DFT results

[r2SCAN] Cu4Zn3Ga2 (space group No. 123): formation energy = -0.10 eV per atom
[r²SCAN+rVV10] MgCd2ZnSe4 (space group No. 121): formation energy = -0.92 eV per atom
[r2SCAN] Y2Zr2N3 (space group No. 12): formation energy = -1.68 eV per atom
[r2SCAN] Rb3Au7 (space group No. 65): formation energy = -0.31 eV per atom